With DFT-HSE06, we obtain for F substituting for N in a stack of a-HfO2 and a-SiO2 between TiN(001) electrodes, with 1.7 extra O per nm² (in the electrode's outer plane at interface 1 (with the amorphous HfO2), at a site bonded to 5 Ti, 8.6×10¹³ per cm²) (remark: one site in one model) a Bader charge of the F atom of -0.88 e.